First-principles data

amorphous InGaZnO4 of low density (5.53 g/cm³), O atom (bonded to 1 In, 1 Ga and 2 Zn; 2.89 Å from the defect) at interstitial H (charge -1; as H on metal; nearest metals Zn at 1.6 Å, Zn at 1.7 Å, In at 2.3 Å, Ga at 3.3 Å and Zn at 3.5 Å) by HSE06 on r2SCAN geometries (remark: such values missed their lab check; a learned potential made the glass; usually not the lowest form at this charge; the sign means little, as η is near 1) => ¹⁷O quadrupole coupling C_Q (eQV_zz/h) 1.74 MHz